Formula; Symmetry; Case; Theory; Result
Al3Ni2CoZr3; -; (10-10) film, around 12 Å in thickness, indices relative to the ordered structure's axes, outermost Ni exchanged for Pd; PBEsol; average DOS within approximately ±0.2 eV of the Fermi level 0.804 states/eV per atom
Ni2Rh5; I4/mmm; neutral Ni-on-Rh antisite defect (site 3 of 3), supercell of 35 atoms, under rhodium-rich conditions; PBEsol; formation energy 0.07 eV